DFT results

compound  symmetry  system  functional  remark  result
monoclinic ordered Sn₀.₂₅Si₀.₇₅O₂  C2, no. 5  uniaxially strained by -0.5% along [001]  DFT-LDA  -  hole mass (harmonic mean over directions) 3.284 m_e; energy relative to the unstrained cell 0.131 meV/atom; uniaxial stress, positive in tension -0.195 GPa
Al5P4Sb  I-4  -  DFT (PBEsol)  -  hole mass (harmonic mean over directions) 0.329 m_e
NaLiNb2O6  R3  +3% uniaxial strain along [0001]  DFT (PBE)  -  hole mass (harmonic mean over directions) 2.886 m_e; energy relative to the unstrained cell 4.788 meV/atom; uniaxial stress, positive in tension 4.610 GPa
tetragonal ordered Ge₀.₅Sn₂.₅N₄  I-4, no. 82  -  DFT (PBE)  doubtful: the gap is so narrow that the bands may be inverted  hole mass (harmonic mean over directions) 1.699 m_e
trigonal MgZn₂O₃  P3m1, no. 156  (10-10)-plane biaxial strain: +1.5%  DFT-LDA  -  hole mass (harmonic mean over directions) 0.769 m_e
MgB2ZrO6  R-3  -2.25% biaxial strain in the (0001) plane, other dimensions held  DFT (PBE)  -  hole mass (harmonic mean over directions) 2.145 m_e; energy relative to the unstrained cell 12.73 meV/atom; mean in-plane stress, positive in tension -9.307 GPa
cubic Cs₂NaFeF₆  Fm-3m, no. 225  -  r2SCAN meta-GGA  doubtful: the cell isn't fully relaxed  hole mass (harmonic mean over directions) 7.947 m_e; largest spin moment on one atom 4.249 μB
monoclinic ordered AlP₀.₂₅As₀.₅Sb₀.₂₅  Cm, no. 8  -  DFT (PBEsol)  -  hole mass (harmonic mean over directions) 0.243 m_e
trigonal Zn₆S₃SeTe₂  P3m1, no. 156  (0001)-plane biaxial strain: -0.8%  DFT (PBE)  -  hole mass (harmonic mean over directions) 0.310 m_e
MgIn2HfO6  P-3m1  +2.25% uniaxial strain along [11-20]  r2SCAN+D3(BJ)-ATM  doubtful  hole mass (harmonic mean over directions) 1.958 m_e
Sr2ZnN2  I4/mmm  -  DFT (PBEsol)  doubtful  hole mass (harmonic mean over directions) 0.740 m_e
tetragonal ordered Ca₀.₅Sr₀.₅SnO₃  P4/mmm, no. 123  P = 1.5 GPa  TPSS  doubtful  hole mass (harmonic mean over directions) 0.995 m_e
tetragonal Mg₃Ga₂O₅Cl₂  I4/mmm, no. 139  -  DFT-LDA  -  hole mass (harmonic mean over directions) 1.264 m_e
MgCl2  P42/mnm  -1% biaxial strain in the (001) plane  DFT (PBEsol)  -  hole mass (harmonic mean over directions) 1.498 m_e
HfSi2O6  C222  -  r2SCAN meta-GGA  doubtful  hole mass (harmonic mean over directions) 2.273 m_e
orthorhombic ordered Hf₀.₇₅Zr₀.₂₅O₂  Amm2, no. 38  uniaxially strained by +1.6% along [100]  LDA (VWN)  doubtful  hole mass (harmonic mean over directions) 1.211 m_e
orthorhombic ordered Hf₀.₅Zr₀.₂₅Ti₀.₂₅O₂  C222, no. 21  -  DFT (PBEsol)  doubtful  hole mass (harmonic mean over directions) 2.888 m_e
hexagonal ordered InSe₀.₅S₀.₅  P6₃mc, no. 186  -  DFT-LDA  -  hole mass (harmonic mean over directions) 0.138 m_e
Pb2YInSe5  Cmc21  -  DFT-LDA  -  hole mass (harmonic mean over directions) 0.386 m_e
orthorhombic Mg₅ZnO₆  Cmmm, no. 65  -  PBE+D4  -  hole mass (harmonic mean over directions) 0.842 m_e
Ga2SeS  -  sheet  DFT (PBE)  -  hole mass (harmonic mean over directions) 2.254 m_e
hexagonal CdH₂O₂  -  uniaxially strained by +4.5% along [11-20]  r2SCAN+rVV10  -  hole mass (harmonic mean over directions) 1.149 m_e; energy relative to the unstrained cell 4.957 meV/atom; uniaxial stress, positive in tension 3.827 GPa
monoclinic ordered Cd₀.₂₅Mg₀.₇₅F₂  C2/m, no. 12  -  revPBE+D3(BJ)  -  hole mass (harmonic mean over directions) 3.924 m_e
GeSiN2O  Cc  +2% uniaxial strain along [010]  DFT (PBEsol)  doubtful  hole mass (harmonic mean over directions) 4.532 m_e